Computed values

DFT (PBEsol) run on HgBa2CoO4 (space group P4/mmm), +0.75% uniaxial strain along [100] finished: cell length c = 9.897 Å, crystal density = 7.093 g/cc, average distance from each atom to its closest neighbor = 2.147 Å, d_min(Co–first shell) = 1.872 Å, distance from cobalt to the furthest atom in its first coordination sphere = 1.890 Å, average strain perpendicular to the loading direction = -0.204 %
DFT (PBE) run on cubic V2Ni (space group Fm-3m, No. 225) (remark: without LO-TO splitting) finished: highest-frequency Γ mode without LO–TO splitting = 226 cm^-1